Simulation summary

compound	space group	system	theory	remark	result
ordered In$_{0.75}$Al$_{0.25}$N	R3m, No. 160	under biaxial strain of -3% in the (10-10) plane, other dimensions fixed	GFN1-xTB (tight binding)	-	strain energy E$_{s}$ 18.22 meV atom⁻¹; mean biaxial stress (tension positive) -6.359 GPa
ordered KTa$_{0.5}$Nb$_{0.5}$O$_{3}$	P4/mmm, No. 123	uniaxially strained by +2.4% along [001]	GGA-PBE	-	strain energy E$_{s}$ 8.024 meV atom⁻¹; uniaxial tensile stress (negative in compression) 7.918 GPa
NbAlPb$_{2}$O$_{6}$	P4/mmm, No. 123	ε$_{biax}$ = +1% in the (001) plane	PET-OMAD-S+D3(BJ) (machine-learned potential)	-	strain energy E$_{s}$ 2.624 meV atom⁻¹; mean biaxial stress (tension positive) 3.450 GPa
ZnHgCdTe$_{3}$	P3m1, No. 156	ε$_{biax}$ = -3.6% in the (0001) plane	GGA-PBE	-	strain energy E$_{s}$ 20.61 meV atom⁻¹; mean biaxial stress (tension positive) -2.666 GPa
GeSc2S2Te2	-	sheet, +2% biaxial strain in its plane	SevenNet-0 (machine-learned potential)	-	strain energy E$_{s}$ 5.740 meV atom⁻¹; mean normal membrane stress (tension positive) 2.326 N/m
ordered In$_{0.25}$Ga$_{0.75}$Te$_{0.25}$Se$_{0.75}$	P3m1, No. 156	+3.6% [1-100]/[11-20] shear strain	PBE+D3(BJ)	-	strain energy E$_{s}$ 3.019 meV atom⁻¹; σ$_{shear}$ 0.996 GPa
PdPtTi$_{2}$Si$_{2}$	Pmn2$_{1}$, No. 31	under biaxial strain of +3% in the (100) plane, other dimensions fixed	r²SCAN	-	strain energy E$_{s}$ 32.62 meV atom⁻¹; mean biaxial stress (tension positive) 11.27 GPa
Sn$_{3}$SSe$_{5}$	P3m1, No. 156	ε$_{biax}$ = +1% in the (0001) plane	PBE+D3(BJ)	-	strain energy E$_{s}$ 1.736 meV atom⁻¹; mean biaxial stress (tension positive) 1.102 GPa
Re	P63/mmc	+3% uniaxial strain along [0001]	PET-MAD-S 1.6 (machine-learned potential)	-	strain energy E$_{s}$ 19.41 meV atom⁻¹; uniaxial tensile stress (negative in compression) 14.23 GPa
InGaSe3	-	sheet, +2% uniaxial strain in its plane, at right angles to a shortest lattice vector, other dimensions held	PET-MAD-S 1.6 (machine-learned potential)	-	strain energy E$_{s}$ 2.806 meV atom⁻¹; σ$_{2D}$ (uniaxial, tensile positive) 1.609 N/m
alpha-GaAsO4	P3121	-2% biaxial strain in the (0001) plane	SevenNet-l3i5 (machine-learned potential)	-	strain energy E$_{s}$ 2.189 meV atom⁻¹; mean biaxial stress (tension positive) -1.233 GPa
Zn$_{3}$Mn	P4/mmm, No. 123	ε$_{biax}$ = +1.6% in the (001) plane	SevenNet-0 (machine-learned potential)	doubtful	strain energy E$_{s}$ 1.410 meV atom⁻¹; mean biaxial stress (tension positive) 0.995 GPa
half-Heusler ZnLiP	-	ε$_{biax}$ = -1% in the (001) plane	PET-OMAD-S (machine-learned potential)	-	strain energy E$_{s}$ 1.459 meV atom⁻¹; mean biaxial stress (tension positive) -1.548 GPa
Cd$_{2}$AsCl	R3m, No. 160	ε$_{biax}$ = +2.4% in the (0001) plane	GGA-PBE	-	strain energy E$_{s}$ 8.315 meV atom⁻¹; mean biaxial stress (tension positive) 1.747 GPa
Zn$_{3}$Rh$_{3}$Hf$_{2}$	P4mm, No. 99	under biaxial strain of +1.5% in the (001) plane, other dimensions fixed	PET-OMAD-S (machine-learned potential)	-	strain energy E$_{s}$ 6.859 meV atom⁻¹; mean biaxial stress (tension positive) 4.620 GPa
FeB$_{2}$	Pnma, No. 62	ε$_{biax}$ = -2% in the (010) plane	r²SCAN	-	strain energy E$_{s}$ 13.47 meV atom⁻¹; mean biaxial stress (tension positive) -15.57 GPa
In$_{5}$Cl$_{9}$	R-3c, No. 167	ε$_{biax}$ = -2.4% in the (0001) plane	PET-OMAD-S (machine-learned potential)	-	strain energy E$_{s}$ 3.815 meV atom⁻¹; mean biaxial stress (tension positive) -1.023 GPa
Ga$_{5}$InP$_{6}$	Cm, No. 8	ε$_{biax}$ = +3% in the (001) plane	PET-OMat-S+D3(BJ) (machine-learned potential)	-	strain energy E$_{s}$ 14.39 meV atom⁻¹; mean biaxial stress (tension positive) 3.556 GPa
MoCl3	-	sheet, +3.6% biaxial strain in its plane	MACE-MPA-0 (machine-learned potential)	-	strain energy E$_{s}$ 5.682 meV atom⁻¹; mean normal membrane stress (tension positive) 0.677 N/m
Ta4Nb4SiCN4	C222	-4.5% biaxial strain in the (001) plane, other dimensions held	PET-MAD-S 1.6 (machine-learned potential)	-	strain energy E$_{s}$ 103.0 meV atom⁻¹; mean biaxial stress (tension positive) -31.01 GPa
Li2BiSbO6	R3	+1.6% biaxial strain in the (0001) plane, other dimensions held	GGA-PBEsol	-	strain energy E$_{s}$ 4.665 meV atom⁻¹; mean biaxial stress (tension positive) 4.270 GPa
Al$_{2}$O$_{3}$	R3m, No. 160	uniaxially strained by +2.4% along [0001]	DFT-LDA	-	strain energy E$_{s}$ 5.794 meV atom⁻¹; uniaxial tensile stress (negative in compression) 8.802 GPa
Ni$_{2}$CoFe$_{2}$	R-3m, No. 166	ε$_{biax}$ = +1.5% in the (0001) plane	MACE-MPA-0 (machine-learned potential)	-	strain energy E$_{s}$ 5.611 meV atom⁻¹; mean biaxial stress (tension positive) 5.057 GPa
zinc-blende BP	F-43m, No. 216	ε$_{biax}$ = +0.75% in the (001) plane	GGA-PBE	-	strain energy E$_{s}$ 1.551 meV atom⁻¹; mean biaxial stress (tension positive) 2.783 GPa